Calculated properties

- bixbyite lanthanum sesquioxide: r2SCAN magnetization M 0.00 μB per atom
- HoSc₄Mg₅ (space group No. 123): r2SCAN (remark: 4f moments left out; the magnetic order is undecided) magnetization M 0.03 μB per atom
- Ge₃TeSe₂ (space group No. 164): r²SCAN+rVV10 magnetization M 0.00 μB per atom
- Cu₂MgSiSe₂S₂ (space group No. 31): r²SCAN+rVV10 magnetization M 0.00 μB per atom
- Cu₂B₂Se₃S (space group No. 5): r²SCAN+rVV10 magnetization M 0.00 μB per atom
- MgPd₃Sn (space group No. 15): r2SCAN magnetization M 0.00 μB per atom
- CuMnGaS₃ (space group No. 122): r2SCAN magnetization M 0.00 μB per atom
- In₃AlAs₄ (space group No. 215): HSE06 magnetization M 0.00 μB per atom
- Ni₃RuSi₂ (space group No. 11): r2SCAN magnetization M 0.00 μB per atom
- IrBi₂ (space group No. 2): r²SCAN+D4 magnetization M 0.00 μB per atom
- anticotunnite sodium monosulfide: rev-vdW-DF2 magnetization M 0.00 μB per atom
- InAl₃Sb₄ (space group No. 215): r²SCAN+rVV10 magnetization M 0.00 μB per atom
- V₃GaN (space group No. 63): r2SCAN (remark: the magnetic order is undecided) magnetization M 0.00 μB per atom
- K₂Sb₃S₆ (space group No. 12): r²SCAN+rVV10 magnetization M 0.00 μB per atom
- Sc3TeI7 (space group P3m1): r²SCAN+rVV10 magnetization M 0.00 μB per atom
- GeSi₃ (space group No. 115): HSE06 magnetization M 0.00 μB per atom